BaCuSi (space group P213) by r²SCAN → wavelength of the dip in reflectivity 690 nm, reflectivity at the dip wavelength 42 %
Ba6Sr2RhPd (space group Fm-3m) by r²SCAN → 5p-projected electron count per Ba site in the occupied bands 6.0, barycentre of the filled part of the Ba 5p band referenced to the Fermi energy -14.17 eV, 4d-projected electron count per Rh site in the occupied bands 9.1, barycentre of the filled part of the Rh 4d band referenced to the Fermi energy -1.72 eV, 4d-projected electron count per Pd site in the occupied bands 9.7, barycentre of the filled part of the Pd 4d band referenced to the Fermi energy -2.70 eV
Ca3Rh2As4 (space group C2/m) by r²SCAN → ratio of absorption cross-section to particle volume for a small sphere suspended in water at wavelengths of 400 to 700 nm 19 μm²/μm³, ratio of absorption cross-section to particle volume for a small sphere suspended in water at wavelengths of 700 to 1350 nm 5.4 μm²/μm³
Ca5AgCl12 (space group C2/m) by HSE06 → highest Ag on-site moment magnitude within atom-centered spheres 0.43 Bohr magnetons, highest Cl on-site moment magnitude within atom-centered spheres 0.12 Bohr magnetons
Gd4PtCd (space group F-43m) by r²SCAN → net magnetization 0.27 T, Fermi-level spin polarization 18 %
Ba7Sr6 (space group Cm) by r²SCAN → formation enthalpy 0.08 eV per atom
CuPdO3 (space group Cmmm) by r2SCAN+U → minimum copper–oxygen bond distance d_min 1.87 Å, minimum palladium–oxygen bond distance d_min 1.98 Å
MgTiZnIn (space group Pmmm) by r²SCAN → 5p-projected electron count per In site in the occupied bands 3.1, barycentre of the filled part of the In 5p band referenced to the Fermi energy -2.80 eV
KAgRe2O8 (space group C2/m) by r2SCAN shifted to the HSE06 gap → long-wavelength refractive index 1.92, high-frequency dielectric constant ε∞ 3.68, real refractive index (589 nm) 1.97, birefringence Δn at long wavelengths 0.083, birefringence at 589 nm 0.099, reciprocal dispersive power 26
Ba8AgAu2P (space group P2/m) by r²SCAN → calculated band gap including spin-orbit coupling 0.00 eV
BeSnAsP (space group Cc) by r²SCAN → stiffness coefficient c11 150 GPa, stiffness coefficient c12 22.1 GPa, stiffness coefficient c13 48.0 GPa, stiffness coefficient c22 150 GPa, stiffness coefficient c23 47.8 GPa, stiffness coefficient c33 122 GPa
BaV2O6 (space group C2/m) by r²SCAN → average electron effective mass 15.00 m_0
CeAl2AmO6 (space group Imm2) by r2SCAN+U → DOS(EF) 0.27 per eV per atom
CaCuSi (space group P-6m2) by r²SCAN → ratio of absorption cross-section to particle volume for a small sphere suspended in water at wavelengths of 400 to 700 nm 36 μm²/μm³, ratio of absorption cross-section to particle volume for a small sphere suspended in water at wavelengths of 700 to 1350 nm 7.9 μm²/μm³
MnPd7As2 (space group I4/mmm) by r²SCAN → interband ε2 at 0.5 eV 69, interband ε2 at 0.75 eV 33, interband ε2 at 1 eV 26, interband ε2 at 1.25 eV 25, interband ε2 at 1.5 eV 24, interband ε2 at 2 eV 20
Cs2Pt3US6 (space group Fmmm) by r2SCAN+rVV10 → bulk modulus B 35 GPa